Simulation summary

When V2CH2 in C2/m is calculated with r2SCAN meta-GGA, the cell volume per atom is 9.5 Å³/atom.